First-principles data

crystal & space group & case & method & Li intercalation capacity [mAh/g] \\
\hline
Cr2NiO7 & P21 & element: Li & derived from the filling of voids (a learned potential's choice of filling) & 95 \\
BaNi2Ge2O8 & P-1 & element: Li & derived from the filling of voids (a learned potential's choice of filling) & 99 \\